Simulation summary

We ran r²SCAN+rVV10 with independent particles and HSE06's gap on Ga<sub>2</sub>GeSe [I-42d] (gap: HSE06, wavelength: 589, thickness: 500) and found that its spread of the onset of absorption between polarisations is 0.01 eV, its absorption coefficient at 589 nm is 7.81 per μm, its limiting solar efficiency of a film 500 nm thick is 30.6 % and its electronic permittivity by independent particles is 11.22.
When Tl<sub>3</sub>PaF<sub>8</sub> [Pm-3m] (gap: HSE06, wavelength: 589, thickness: 500) is calculated with r²SCAN with independent particles and HSE06's gap, the spread of the onset of absorption between polarisations is 0.00 eV, the absorption coefficient at 589 nm is 0.00 per μm, the limiting solar efficiency of a film 500 nm thick is 0.0 %, the electronic permittivity by independent particles is 3.13 and the Abbe number is 25.8.
We ran r²SCAN with independent particles and G0W0's gap on pyrochlore Lu<sub>2</sub>Sn<sub>2</sub>O<sub>7</sub> (gap: G0W0, wavelength: 589, thickness: 500) and found that its spread of the onset of absorption between polarisations is 0.00 eV, its absorption coefficient at 589 nm is 0.00 per μm, its limiting solar efficiency of a film 500 nm thick is 0.0 %, its electronic permittivity by independent particles is 3.71 and its Abbe number is 50.2.
When xenotime YPO4 [I41/amd] (gap: HSE06, wavelength: 589, thickness: 500) is calculated with r²SCAN with independent particles and HSE06's gap, the spread of the onset of absorption between polarisations is 0.15 eV, the absorption coefficient at 589 nm is 0.00 per μm, the limiting solar efficiency of a film 500 nm thick is 0.0 %, the electronic permittivity by independent particles is 2.98 and the Abbe number is 72.3.